Compound & Space group & Case & Functional & Remark & Result \\
\hline
gas-phase ion-pair formation e⁻ + Nb(NtBu)H3 → Nb(NtBu)H2⁺ (rearranged) + H⁻ + e⁻ & - & - & ωB97M-V//ωB97X-D3(BJ) & not checked against measurements; unsure, as CCSD(T) disagrees; a ground state's spin is unsure & thermochemical threshold energy at 0 K 9.12 eV \\
F-43m GaAs with [C_As] = 1.4×10²¹ cm⁻³ (6.25% of As sites) & - & regularly spaced neutral dopants, constrained to the pristine r2SCAN cell, no SO coupling & LAK on r2SCAN geometries & the same calculation in HSE06 missed its lab check & rise of the absorption edge (undoped host with as many holes in rigid bands) 0.627 eV; optical effective mass (undoped host with as many holes in rigid bands) 0.453 m_e; unscreened plasma energy (undoped host with as many holes in rigid bands) 2.05 eV \\
Si-O cleavage by aqueous HO$_{2}$⁻ (O-O bond preserved) in a SiF$_{3}$-OSi(OH)$_{3}$ cluster representing SiO$_{2}$ & - & 3 added explicit waters, c(etchant) = 1 mol/L, along the associative path & LC-ωPBE-D3(BJ)/SMD//B3LYP-D4 & this method missed its lab check; the vibrations don't confirm a saddle & Gibbs energy of the fifth transition state relative to the separated reactants (H transfer, 25 °C) -23.3 kJ/mol \\
gaseous V(NMe2)2 & - & name: bis(dimethylamido)vanadium & B2GP-PLYP-D3(BJ)//ωB97X-D3(BJ) & not checked against measurements; a ground state's spin is unsure & adiabatic electron affinity 0.28 eV; anion vertical detachment energy 0.77 eV \\
chlorine interstitial (Cl_i) in a-In-Ga-Zn-O with In:Ga:Zn = 1:4:1 & - & site with chloride when q = -1, Cl–Ga and Cl–In bond lengths 2.32 and 2.61 Å respectively, n-type limit with E$_{F}$ at the CBM, vs. 1/2 Cl$_{2}$ & HISS & a learned potential made the glass; not checked against measurements; one site in one model; includes a lasting rearrangement of the glass & formation energy (charge -1) -2.27 eV \\
amorphous indium-gallium oxide (1:1 In:Ga) & - & Ga atom (bonded to 4 O; 3.52 Å from the defect) at an O vacancy holding one H (charge +1; as H on metal; the missing O was bonded to 2 In and 1 Ga; nearest metals In at 1.8 Å, In at 2.0 Å, Ga at 2.8 Å, In at 3.6 Å and Ga at 3.7 Å) & r2SCAN & such values missed their lab check; a learned potential made the glass; includes a lasting rearrangement of the glass & quadrupole coupling C_Q of ⁷¹Ga -4.0 MHz; field-gradient asymmetry η 0.56 \\
Y-doped wurtzite Al$_{0.75}$Sc$_{0.25}$N with Y on 8.33% of cation sites & - & (0001) film, biaxial strain ε = -1%, one Al$_{32}$Sc$_{12}$Y$_{4}$N$_{48}$ quasirandom cell, no domain walls & r2SCAN & the same calculation in r2SCAN+rVV10 missed its lab check & piezoelectric constant d33,f of a clamped film (along its normal) 8.40 pm/V \\
adsorbed SiF$_{4}$ on bare W(110) & - & coverage 0.88 per nm², reacted: split into SiF3 (on W) and F (on W), 1 Si-F bond opened & r2SCAN+rVV10 & this method missed its lab check; other products may be lower & reactive adsorption energy from the gas (negative if exothermic) -1.27 eV \\
gaseous AlCl3⁺ & - & doublet, cation of: aluminium trichloride & ωB97X-D3(BJ) & - & Hirshfeld charge on the Al atom 0.72 e; least positive Hirshfeld charge on one Cl atom -0.03 e; most positive Hirshfeld charge on one Cl atom 0.15 e; Hirshfeld spin population on the Al atom 0.01; lowest Hirshfeld spin population on one Cl atom 0.00; highest Hirshfeld spin population on one Cl atom 0.49 \\
MgIr2 & P63/mmc & r2SCAN structure & PBEsol & - & product ρλ of resistivity and mean free path (constant mean free path, along a) 11.0 ×10⁻¹⁶ Ω m²; product ρλ of resistivity and mean free path (constant mean free path, along c) 11.1 ×10⁻¹⁶ Ω m²; product ρλ of resistivity and mean free path (constant mean free path, from the conductivity's mean over directions) 11.0 ×10⁻¹⁶ Ω m² \\
alpha-GaN & - & Fe$_{\mathrm{Ga}}$, charge -1, spin 2, about Cs symmetry, nucleus: Ga with 4 N at 1.90 to 1.96 Å, 3.19 Å from the atom with the most spin, mean of 2 alike & DD-PBE0 on HSE06 geometries & the isotropic part lacks core polarization & isotropic ⁶⁹Ga hyperfine coupling a 3.40 MHz; axial ⁶⁹Ga hyperfine coupling b (A∥ = a + 2b) 0.49 MHz \\
polar orthorhombic (Pca21) ZrO2 with Sb on 18.8% of the cation sites and compensating vacancies on 4.69% of the O sites & - & stress-free, one quasi-random Zr26Sb6O61 cell & r2SCAN & not checked against measurements & lattice constant a 5.369 Å; lattice constant b 5.115 Å; lattice constant c 5.154 Å \\
pristine rhodium (111) substrate & - & C atom (in C4H12N2Si; bonded to 3 H and N; one of 4 alike) of reacted SiH2(NMe2)2 (split into C4H12N2Si (on Rh) and 2 × H (on Rh)), areal coverage of 1.01 per square nanometer & PBEsol ΔSCF on r2SCAN+rVV10 geometries & not checked against measurements; other products may be lower; the hole is probably overscreened in this small cell; a charge-transfer final state, so the main line may lie higher & core-level C 1s binding-energy shift (relative to C bonded to 3 H and N in gaseous SiH2(NMe2)2, after adding the adsorbate-free surface's work function) 0.11 eV \\
zinc blende BN & - & Ge$_{\mathrm{B}}$, [defect] = 1×10²⁰ cm⁻³, q = +1, ignoring scattering from mobile carriers & HSE06 (partly with r2SCAN force constants) + T-matrix and Boltzmann transport & the same calculation in r2SCAN missed its lab check on dopants that give free carriers; the defect's scattering is probably a little low; from a small supercell, whose images affect the defect strongly & mean phonon-defect scattering rate from the force-constant change alone (3 THz) 0.031 ns⁻¹; mean phonon-defect scattering rate from the force-constant change alone (4 THz) 0.10 ns⁻¹; mean phonon-defect scattering rate from the force-constant change alone (6 THz) 0.62 ns⁻¹; mean phonon-defect scattering rate from the force-constant change alone (8 THz) 2.5 ns⁻¹; mean phonon-defect scattering rate from the force-constant change alone (12 THz) 25 ns⁻¹; mean phonon-defect scattering rate from the force-constant change alone (16 THz) 80 ns⁻¹ \\
amorphous HfO$_{2}$ with an initial OH coverage of 6.7 nm⁻², after substitution of 0.8 OH/nm² by F & - & reaction OH(surface) + HF(g) → F(surface) + H2O(g), lateral cell area of 1.20 nm² & RPBE//r2SCAN+rVV10 & not checked against measurements; one patch of a glass that a learned potential made & mean reaction energy (from zero up to this coverage) -0.79 eV \\
gas-phase dissociative electron attachment e⁻ + BMe2(SMe) → BMe(SMe)⁻ + CH3 & - & - & r2SCAN-D4//ωB97X-D3(BJ) & not checked against measurements & thermochemical threshold energy at 0 K 3.69 eV \\
Si on an inner site of N in free-standing monolayer WSi2N4 & - & - & rev-vdW-DF2 & the same atoms are lower as another defect; not checked against measurements & formation energy when neutral (from diamond-structure Si and N2 gas) 6.99 eV \\
amorphous Si$_{2}$N$_{2}$O (1.7 NH$_{2}$/nm², 3.4 OH/nm², 3.4 NH/nm²) & - & reaction O-H* + Ru(tmm)(CO)3 → O-Ru(CO)3(tmm·H)* (Ru(tmm)(CO)3 = tricarbonyl(trimethylenemethane)ruthenium) at a full inhibitor layer of (dimethylamino)trimethylsilane (bound by SiMe3(NMe2) + H* → SiC3H9* + C2H7N; 2.5 per nm²), lateral cell area: 1.18 nm² & HSE06-D3(BJ)//r2SCAN+rVV10 & not checked against measurements; from a constrained structure, not a true saddle; its edge-sharing tetrahedra may be unusually reactive; one patch of a glass that a learned potential made; the slab has a lower form & transition-state energy (relative to the separated reactants) 3.45 eV; activation barrier (from the adsorbed state) 3.92 eV; shift of the transition-state energy by the inhibitor (inhibited less uninhibited surface, each at its best site) 3.10 eV \\
gas-phase reaction TaI5 + H2 → TaHI4 + HI & - & - & transition-state theory on ωB97M(2)//PBE0-D3(BJ) & not checked against measurements; the saddle lies below the separated products & log10 of the rate per molecule in s⁻¹ under 100 Pa of the co-reactant (200 °C) -6.9; log10 of the rate per molecule in s⁻¹ under 100 Pa of the co-reactant (300 °C) -5.1; log10 of the rate per molecule in s⁻¹ under 100 Pa of the co-reactant (400 °C) -3.8 \\
clean Si(001)-(2×1) surface & - & reaction AsH3(g) → AsH2* + H* (dissociative adsorption) at neighbouring atoms of two dimers in one row (bare Ge and bare Ge), 2.36 nm² slab cell & r2SCAN+rVV10 & this method missed its lab check on barriers; a state with two lone dangling bonds may have a lower, spin-polarized form & activation barrier (from the adsorbed state) 0.42 eV; transition-state energy (relative to the separated reactants) -0.43 eV; reverse barrier 1.30 eV \\
dangling bond of Si3≡Si• type near the Si(001)/SiO$_{2}$ interface (model 3) & - & 0.8 Å into the Si from interface 2, total charge -1, reaction: Si-H + H in a bond of the channel → bare Si + H2 & HISS & one path at one site in one model; the bonds that change differ from those named; the products have a lower arrangement; the same calculation in HSE06 missed its lab check & reverse barrier 0.62 eV \\
SiH$_{2}$SiH$_{2}$* ⟶ 2 SiH$_{2}$* on tetragonal MoSi$_{2}$(112) with Si termination & - & - & r2SCAN+rVV10//rev-vdW-DF2 & not checked against measurements & reaction energy (each species adsorbed separately) -0.28 eV \\
Al–Cl bond cleavage in Al(N(CH$_{3}$)$_{2}$)Cl$_{2}$* yielding Al(N(CH$_{3}$)$_{2}$)Cl* and Cl* on the Al/Rh termination of RhAl(110) & - & - & rev-vdW-DF2 & this method missed its lab check & activation barrier from the adsorbed reactant 0.14 eV; energy of the transition state relative to the gas-phase reactant -2.24 eV \\
amorphous indium-zinc oxide (1:1 In:Zn) & - & metal with a share of the trapped electrons at an O vacancy holding one H (charge -1; with two electrons trapped on metals) & r2SCAN ΔSCF & not checked against measurements; a learned potential made the glass; most sites may ionize in a larger cell; some sites aren't minima in HSE06; most sites are probably less stable than at charge +1 & scatter (1σ) of the core-level In 3d binding-energy shift (over 8 sites where that is In) 0.23 eV \\
electron-impact ion-pair formation from gas-phase CoClBr giving CoCl⁺ and Br⁻ & - & - & ωB97M-V//ωB97X-D3(BJ) & not checked against measurements & thermochemical threshold energy at 0 K 9.02 eV \\
bare Si(100), with buckled dimers (p(2×2)) versus amorphous Si2N2O with 1.7 NH2, 3.4 OH and 3.4 NH per nm² & - & initial uptake of methylsilane with no inhibitor, precursor at 10 Pa & transition-state theory on rev-vdW-DF2//r2SCAN+rVV10 (no better than guessing on published processes) & this method missed its lab check on sticking probabilities; first steps on ideal surfaces, not a film's selectivity; one patch of a glass that a learned potential made; the limits are for a further step that takes 1 s or no time; the slab has a lower form; this approach missed its lab check on selectivity; uptake on bare Si may be too low & lower limit of log10 of the uptake rate on bare Si over that on Si2N2O (600 °C) 5.0; upper limit of log10 of the uptake rate on bare Si over that on Si2N2O (600 °C) 6.7 \\
bare beta-Ga$_{2}$O$_{3}$(010) & - & reaction GaCl3(PMe3)2* + 3 H* (on O) → Ga vacancy holding 3 H + GaCl3(PMe3)2(g) at a top Ga atom (originally bonded to 3 O), lateral cell area of 1.37 nm² & ωB97M-V//r2SCAN+rVV10 & not checked against measurements; a state may be metastable; the surface is metastable, as it has a lower form & desorption energy of the etch product 3.17 eV \\
amorphous In-Ga-Zn-O (In:Ga:Zn = 3:1:2) & - & O atom (neighbours Zn at 1.91 Å (which has 4 O), In at 2.03 Å (4 O), In at 2.12 Å (5 O)), defect-free quenched configuration #3, spectral broadening 1 eV, measured ZnO peak used as the energy calibration standard & LAK with a full core hole on r2SCAN geometries & not checked against measurements; a learned potential made the glass & peak cross-section of the O K-edge absorption (1st of 2 peaks) 0.93 Mb; peak cross-section of the O K-edge absorption (2nd of 2 peaks) 0.77 Mb \\
La/Mo co-doped tetragonal ZrO$_{2}$ (P42/nmc) with 6.25% La and 3.12% Mo on the cation sites & - & stress-free, Zr$_{29}$La$_{2}$MoO$_{64}$ SQS supercell, one configuration & r2SCAN+rVV10 & not checked against measurements & Hill bulk modulus 175 GPa; Hill shear modulus 57 GPa \\
hafnon (HfSiO$_{4}$) & - & F$_{\mathrm{O}}$-V$_{\mathrm{Hf}}$ complex, ground-state configuration in each charge state & HSE06 & not checked against measurements & relaxation volume (charge -3, Fermi level at the valence band top) 10.3 Å³; relaxation volume (charge -3, Fermi level at the conduction band bottom) -1.6 Å³; slope of the formation energy with tensile biaxial strain in the (001) plane (charge -3, Fermi level at the valence band top) -123 meV/%; slope of the formation energy with tensile strain under uniaxial stress along [100] (charge -3, Fermi level at the valence band top, minimum over orientations) -66 meV/%; slope of the formation energy with tensile strain under uniaxial stress along [100] (charge -3, Fermi level at the valence band top, maximum over orientations) -51 meV/% \\
Y in place of Hf paired with a vacancy of O at the 180° domain wall on (010) in polar orthorhombic (Pca21) HfO2 & - & with the tetragonal pattern kept and the polar layers in register, charge +1, defect at (0, 0, 0) and (-0.25, -0.25, -0.25) of the non-polar parent's cell, 3-fold O site, one defect per 53 Å² of wall, wall moving with oxygen staying in its cation tetrahedron & LDA on r2SCAN+rVV10 geometries & not checked against measurements & barrier for the same area of wall without the defect 0.191 eV \\
amorphous In-Ga-Zn oxide (In:Ga:Zn = 1:3:2) & - & O atom (of a hydroxyl; neighbours Ga at 1.99 Å (which has 5 O), Ga at 2.00 Å (4 O), In at 2.44 Å (6 O); H at 0.970 Å; 0.97 Å from the defect) at interstitial H (charge +1; as a hydroxyl; nearest metals Ga at 2.5 Å, Ga at 2.6 Å, In at 2.9 Å, In at 3.3 Å and Zn at 3.5 Å) & r2SCAN with half a core hole & such values missed their lab check; a learned potential made the glass & shift of the onset of the O K-edge absorption (relative to the same atom without the defect) 2.39 eV; shift of the centroid of the O K-edge absorption (relative to the same atom without the defect) 1.11 eV \\